Simulation summary

At the DFT-PBEsol level, the band of the bend of OH bonded to Si (mixed with the Si-O stretch of OH bonded to Si; motion of the slab's own bonds; one mode per cell) at the reacting site after the step O-MoOCl3* + H2S → O-MoOCl2(SH)* + HCl (earlier: MoOCl4 binds at O-H and loses Cl as HCl) on α-cristobalite SiO2(101) with 4.9 single silanols per nm² (1.6 nm² cell) (remark: not checked against measurements; the product may have lower forms; less sure, as it couples to atoms that were held) shows an infrared intensity (per cell, field normal to the surface) of 34 km/mol.